Crystal & Symmetry & Theory & Bader volume averaged over Sr sites [Å³] & Bader volume averaged over Hf sites [Å³] & Bader volume averaged over N sites [Å³] \\
\hline
Sr4HfN4 & P-1 & r2SCAN & 19.3 & 13.9 & 21.1 \\